Simulation summary

Calculations on the (201) surface of Fe2CoB2 [P4/mbm] with RPBE (remark: on (201), next to Co and Fe) yield a RPBE energy of H2S fragments coadsorbed on neighboring sites of -1.72 eV.